Compound & Functional & Remark & Result \\
\hline
a single Mg adatom on Ag(100) & transition-state theory on r²SCAN+rVV10 & this method missed its lab check on barriers; the prefactor is assumed, and may be tenfold off & rate constant k$_{ex}$(25 °C) per path for exchange with a surface atom 240 s⁻¹; rate constant k$_{ex}$(100 °C) per path for exchange with a surface atom 29000 s⁻¹; rate constant k$_{ex}$(250 °C) per path for exchange with a surface atom 6.7e+06 s⁻¹; rate constant k$_{ex}$(400 °C) per path for exchange with a surface atom 1.4e+08 s⁻¹ \\
V/Rh(110) (single adatom) & transition-state theory on RPBE with PBEsol's prefactor & the same calculation in r2SCAN+rVV10 missed its lab check on barriers; the adatom is metastable, as it's lower once it enters or rearranges the surface; functionals disagree on its spin; the prefactor is assumed, and may be tenfold off & rate constant k$_{ex}$(25 °C) per path for exchange with a surface atom 4e+09 s⁻¹; rate constant k$_{ex}$(100 °C) per path for exchange with a surface atom 1.3e+10 s⁻¹; rate constant k$_{ex}$(250 °C) per path for exchange with a surface atom 5.1e+10 s⁻¹ \\
V/W(100) (single adatom) & transition-state theory on r²SCAN+rVV10 & this method missed its lab check on barriers; the program warned about an electronic state; the slab's magnetism may be an artefact; the prefactor is assumed, and may be tenfold off & rate constant k$_{ex}$(25 °C) per path for exchange with a surface atom 2.9e-24 s⁻¹; rate constant k$_{ex}$(100 °C) per path for exchange with a surface atom 6e-17 s⁻¹; rate constant k$_{ex}$(250 °C) per path for exchange with a surface atom 1.4e-08 s⁻¹; rate constant k$_{ex}$(400 °C) per path for exchange with a surface atom 0.00058 s⁻¹ \\
V/Al(100) (single adatom) & transition-state theory on PBEsol with r²SCAN+rVV10's prefactor & the same calculation in r2SCAN+rVV10 missed its lab check on barriers; the prefactor is assumed, and may be tenfold off & rate constant k$_{ex}$(25 °C) per path for exchange with a surface atom 1.1e+10 s⁻¹; rate constant k$_{ex}$(100 °C) per path for exchange with a surface atom 3.6e+10 s⁻¹; rate constant k$_{ex}$(250 °C) per path for exchange with a surface atom 1.4e+11 s⁻¹ \\
individual copper adatom on a two-monolayer pseudomorphic gold film on Ru(0001) & transition-state theory on RPBE with r²SCAN+rVV10's prefactor & not checked against measurements; the adatom is metastable, as it's lower once it enters or rearranges the surface; the added element's arrangement is assumed; the prefactor is assumed, and may be tenfold off & rate constant k$_{ex}$(25 °C) per path for exchange with a surface atom 9.6 s⁻¹; rate constant k$_{ex}$(100 °C) per path for exchange with a surface atom 1900 s⁻¹; rate constant k$_{ex}$(250 °C) per path for exchange with a surface atom 810000 s⁻¹; rate constant k$_{ex}$(400 °C) per path for exchange with a surface atom 2.3e+07 s⁻¹ \\
isolated Au adatom on Cu(100) under 1.5% biaxial compressive strain & transition-state theory on RPBE with r²SCAN+rVV10's prefactor & not checked against measurements; the prefactor is assumed, and may be tenfold off & rate constant k$_{ex}$(25 °C) per path for exchange with a surface atom 0.00036 s⁻¹; rate constant k$_{ex}$(100 °C) per path for exchange with a surface atom 0.53 s⁻¹; rate constant k$_{ex}$(250 °C) per path for exchange with a surface atom 2100 s⁻¹; rate constant k$_{ex}$(400 °C) per path for exchange with a surface atom 210000 s⁻¹ \\
single W adatom on Mo(110) with Zn in a quarter of its top layer & transition-state theory on PBEsol with r²SCAN+rVV10's prefactor & not checked against measurements; the added element's arrangement is assumed; the prefactor is assumed, and may be tenfold off & rate constant k$_{ex}$(25 °C) per path for exchange with a surface atom 7.2e-07 s⁻¹; rate constant k$_{ex}$(100 °C) per path for exchange with a surface atom 0.0037 s⁻¹; rate constant k$_{ex}$(250 °C) per path for exchange with a surface atom 61 s⁻¹; rate constant k$_{ex}$(400 °C) per path for exchange with a surface atom 14000 s⁻¹ \\
a single Co adatom on Ta(110) with Au in a quarter of its top layer & transition-state theory on RPBE with r²SCAN+rVV10's prefactor & not checked against measurements; the added element's arrangement is assumed; the prefactor is assumed, and may be tenfold off & rate constant k$_{ex}$(25 °C) per path for exchange with a surface atom 1200 s⁻¹; rate constant k$_{ex}$(100 °C) per path for exchange with a surface atom 95000 s⁻¹; rate constant k$_{ex}$(250 °C) per path for exchange with a surface atom 1.4e+07 s⁻¹; rate constant k$_{ex}$(400 °C) per path for exchange with a surface atom 2.3e+08 s⁻¹ \\